| Formula | System | Theory | Result |
|---|---|---|---|
| monoclinic hafnia | Ta_Hf–Y_Hf center, charge -1, spin 1/2, about C1 symmetry, nucleus: Ta with 7 O at 2.00 to 2.24 Å, part of the defect and with the most spin | HSE06 | net spin on the atom (in its Voronoi cell) 0.679 electrons; net s spin on the atom (in its PAW sphere) 0.079 electrons; net p spin on the atom (in its PAW sphere) 0.001 electrons; net d spin on the atom (in its PAW sphere) 0.673 electrons; net f spin on the atom (in its PAW sphere) 0.001 electrons |
| 4H-silicon carbide | Si_C–Ti_Si center, 4H polytype, charge +1, spin 1/2, on the quasi-cubic site of C and the quasi-cubic site of Si, about C3v symmetry, nucleus: Si with 4 C at 1.89 to 1.90 Å, 3.36 Å from the atom with the most spin | PBEsol on HSE06 geometries | net spin on the atom (in its Voronoi cell) 0.002 electrons |